Calculated properties

r²SCAN predicts that orthorhombic YLu2Sc3Pd6 [Immm, #71] (+1% uniaxial strain along [001]) has a distance from Y to its farthest first-shell neighbor of 2.976 angstrom and an average Poisson strain of -0.335 %.